Calculations on H interstitial near the Ge(001) interface with GeO2 (2.5 Å into Ge, measured from interface 2, 1 O bonds (q = +1), 1 Ge bonds (q = -1)) with HISS (remark: one site in one model; shallow levels aren't counted; includes a wider rearrangement of the stack; its depth differs with its charge) yield a stable defect charge at E_F − E_V = 0, with E_V that of Ge of 1 e and a thermodynamically stable charge state for E_F at the Ge CBM of -1 e.